Simulation summary

With PET-OMat-S (machine-learned potential), we obtain for Ir7Sn [Fm-3m] (on the lattice of Pt7Sn) a bulk elastic modulus of 212 GPa.